Calculated properties

formula; theory; remark; result
cubic AcH₂ (111)/rhombohedral CrGeTe₃ (0001) interface; r2SCAN+rVV10; this method failed a lab check: work of separation; work of separation (WoS) 1.19 J/m²
I4/mmm TiAl3(112) on P63mc ZnO(11-20); r2SCAN+rVV10 with HSE06 band edges; this method failed a lab check: a barrier's change between two metals on one substrate; "n-type barrier height -0.10 eV; p-type barrier height 2.62 eV"